First-principles data

1. orthorhombic Hf₃Pd₃CuAu₂In₃ in #44: LDA (remark: doubtful: it includes the strain energy of another functional's geometry) formation energy referenced to the F4̄3m phases of HfPdCuIn and HfPdAuIn 5.149 meV/atom